First-principles data

Al1 Mg2 (P-62m) by r2SCAN meta-GGA -> density 2.06 g/cm³, energy above competing phases 27 meV/atom, cohesive energy 2.33 eV/atom, states at Fermi level 0.37 per eV per atom
As1 Ni2 O6 (P312) by r2SCAN+U -> magnetic moment 0.3 μB/atom